Simulation summary

Crystal  Symmetry  Functional  Remark  Magnetic moment per atom [μ_B/atom]
orthorhombic LiBe2BO4  Pmn21  PBE  -  0.00
cubic LiAsF6  Fm-3m  PBE  -  0.00
monoclinic VO  C2/m  r²SCAN  -  0.00
chalcopyrite BeGeP2  -  r²SCAN+rVV10  -  0.00
ZrOs2B  Pm-3m  r²SCAN  -  0.00
PbC2O4  P42/mnm  r²SCAN+rVV10  -  0.00
orthorhombic Nb3SiC  Cmcm  r²SCAN  -  0.00
orthorhombic Pb2Cu5O8  Imm2  r²SCAN  -  0.07
monoclinic NaYFe2O6  P21/m  r²SCAN+U  -  0.80
orthorhombic KPdO  Cmme  vdW-DF3-opt2  the magnetic order is undecided  0.06
SbCl5  C2/c  r²SCAN+D4  -  0.00
orthorhombic NaRhPtB2  Fdd2  PBE  -  0.00
orthorhombic NaCu2NbS4  Ama2  r²SCAN  -  0.00
orthorhombic NbMoAs  Pnma  PBE  -  0.00
lizardite-1T (Mg3Si2O5(OH)4)  -  r²SCAN+rVV10  -  0.00
orthorhombic SrGa2Se4  Cccm  r²SCAN  -  0.00
monoclinic Li7B2N4(N3)  Cm  r²SCAN  -  0.00
rock-salt YBi  Fm-3m  PBE  -  0.00
InP  -  r²SCAN  -  0.00
tetragonal ordered Mg0.5Zn0.5Te  I-42d  PBE  -  0.00
rhombohedral HgI2  R-3m  r²SCAN+D4  -  0.00
zinc blende MgTe  -  PBEsol  -  0.00
cubic RbAg  Pm-3m  PBE  -  0.00
monoclinic K3LiPt2O6  C2/m  PBE  -  0.00
tetragonal MgFe2Se4  I-4  r²SCAN+rVV10  -  0.00
tetragonal TlCu4S3  P4/mmm  r²SCAN+rVV10  -  0.00
cubic K2LiFeH6  Fm-3m  r²SCAN  -  0.10
hexagonal La2Pt9B6  P6/mmm  PBE  -  0.03
KPb2FeO6  Pm  r²SCAN+U  -  0.00
triclinic LiNiF3  P1  r²SCAN+rVV10  -  0.00
monoclinic MnTcI2Cl4  C2  r²SCAN+U  -  0.00
VW2Mo  Fm-3m  r²SCAN  -  0.00